Simulation summary

When Ga3GeCN3 (space group #6) (4.5 GPa) is calculated with DFT-PBEsol, the static εr is 10.5.
When Ba2ZnO2BrCl (space group #8) is calculated with DFT-PBEsol, the static εr is 12.8.
We ran DFT-r2SCAN on K6OTe2 (space group #225) and found that its static εr is 8.8.
We ran DFT-r2SCAN on ScInW2O8 (space group P-3m1) (at 8 GPa) and found that its static εr is 11.1.
We ran DFT-PBEsol on Na3LuF6 (space group R3) and found that its static εr is 5.7.
We ran DFT-PBEsol on SrHfV2O8 (space group #12) ([001] axis strained uniaxially by -0.75%) and found that its static εr is 13.3.
When RbIrTe2 (space group #164) is calculated with DFT-PBEsol (remark: doubtful), the static εr is 14.0.
We ran DFT-r2SCAN on Sr2ScIn3O8 (space group Cm) and found that its static εr is 18.0.
In the lab, unstrained ZnSe (F-43m) shows a static permittivity of 9.1 (clamped). When cubic zinc selenide (+3% [001] uniaxial strain, lateral dimensions fixed) is calculated with DFT-r2SCAN, the static εr is 9.9.
When PtSiS (space group #29) is calculated with DFT-r2SCAN, the static εr is 17.8.
We ran DFT-PBEsol on thortveitite-type scandium disilicate (+3% biaxial strain in (100), no Poisson relaxation) and found that its static εr is 11.9.
We ran DFT-PBEsol on FrBrCl (space group C2/m) and found that its static εr is 8.7.
We ran DFT-PBEsol on Ba4PoTe3 (space group Pm-3m) and found that its static εr is 13.1.
When SrCa5Te6 (space group #12) is calculated with DFT-PBEsol, the static εr is 12.4.
When YNbO4 (yttrium niobate) (space group #13) (7.5 GPa) is calculated with DFT-r2SCAN, the static εr is 15.9.
When Ba4P2IBr (space group #10) is calculated with r²SCAN+D4, the static εr is 12.8.